First-principles data

1. Sc7Cl12 [R-3], Al substituting for Sc (6-fold site), 1 in 14: DFT-HSE06 energy of substitution 3.00 eV
2. Nb4Ti2CN5 [#1]: HSE12s DOS within ~0.4 eV of EF 0.345 states/eV per atom
3. Cu2SnP2 [P-3m1], (10-11) surface, 8.8 Å film: DFT-HSE06 (remark: doubtful: it includes the strain energy of another functional's geometry) specific surface energy 0.49 J/m2
4. Mo2W2NbTa2 [#38]: PET-MAD-S 1.6 (machine-learned potential) Hill-averaged shear modulus GH 78.53 GPa, polycrystalline Young's modulus (Hill) 204.6 GPa, frequency of the highest optical mode at Γ in the computed cell 216.7 1/cm, ΔE_mix vs. Fmmm Ta3W2Mo2 and Fmmm Nb3W2Mo2 -0.953 meV/atom, Poisson's ratio (Voigt–Reuss–Hill average) 0.302, aggregate compressional wave velocity VP 4.389 km s⁻¹
5. CaHOAt [C2/m], Se substituting for At, 1 in 8: DFT-PBEsol (remark: doubtful) M_tot per cell 0.266 μ_B, largest atomic spin magnetic moment 0.077 μ_B
6. HfTiTe4 [Imma], (110) surface, 8.3 Å film: DFT-PBEsol specific surface energy 0.44 J/m2
7. PbLa2I2 [#166]: DFT (LDA) ΔHf -1.33 eV atom⁻¹
8. AuFe4Ti [#216], neutral Ti(Au) center, supercell of 24 atoms: TASK (remark: doubtful) DOS within ~0.4 eV of EF 0.632 states/eV per atom, spin polarization ratio near the Fermi energy -56.28 %, M_tot per cell 31.99 μ_B, largest atomic spin magnetic moment 2.574 μ_B
9. ordered PtSSe0.75Te0.25 [#156], neutral H(i) center, 36-atom supercell, referenced to the pure elements: rVV10 formation enthalpy 0.42 eV
10. InYSe2 [#160], neutral O(i) center, 28-atom supercell, referenced to the pure elements: DFT (LDA) (remark: doubtful: it includes the strain energy of another functional's geometry) formation enthalpy -2.81 eV
11. Rh3Ge2 [#164]: DFT-HSE06 (remark: doubtful) DOS within ~0.4 eV of EF 0.249 states/eV per atom
12. GaCuMg2S4 [#121]: DFT-HSE06 theoretical largest Eg near the Fermi energy 2.977 eV, theoretical energy gap between occupied and unoccupied states 2.977 eV
13. ordered Hf0.5Ti0.5SiO4 [#21], neutral Vac(Hf) center, 48-atom supercell, referenced to the pure elements: DFT-HSE06 formation enthalpy 16.18 eV
14. FeVTa [#125]: DFT-r2SCAN cell volume per atom 14.1 Å³ per atom
15. Mn2HfMg3N6 [#12]: DFT-PBEsol (remark: not the ground state) theoretical VBM–CBM gap 0.00 eV
16. In3AlN4 [Pmm2], neutral Al vacancy, 32-atom cell: DFT-HSE06 theoretical largest Eg near the Fermi energy 0.571 eV, theoretical energy gap between occupied and unoccupied states 0.571 eV, M_tot per cell 3 μ_B, largest atomic spin magnetic moment 0.594 μ_B